Simulation summary

r²SCAN predicts that Pt4CaBaLi4 (#123) has an energy of formation of -0.69 eV per atom. r²SCAN predicts that CsTaB2O6 (Amm2) has an electronic permittivity of 3.25, a lowest optical vibration of -33 cm⁻¹, a highest vibration at Γ, with the longitudinal shift of 1502 cm⁻¹, a largest principal refractive index of 1.83 and a largest principal Born charge of Ta of 9.38 e. r²SCAN gives PbLiSeBr (#129) a density-of-states mass of the electrons of 1.46 mₑ, an electron mass in the lightest direction of 0.16 mₑ, an electron mass in the heaviest direction of 14.4 mₑ, an electrons' distance to the next band at their edge of 0.25 eV, a density-of-states mass of the holes of 1.57 mₑ and a hole mass in the lightest direction of 0.15 mₑ. r²SCAN gives BaK4P2 (#166) a net moment of 0.00 μB per atom. r²SCAN predicts that NiLuGe2Si (#65) has a net moment of 0.00 μB per atom. r2SCAN+rVV10 gives In2TeCl6 (#225) a volume of 27.8 Å³ per atom. r²SCAN gives calcium monofluorophosphate (CaPO3F) (#12) an electronic permittivity of 2.47, a lowest optical vibration at Γ of 40 cm⁻¹ and a highest vibration at Γ, with the longitudinal shift of 1237 cm⁻¹. r²SCAN predicts that CaNiAsH2 (Immm) has a theoretical band gap of 0.00 eV.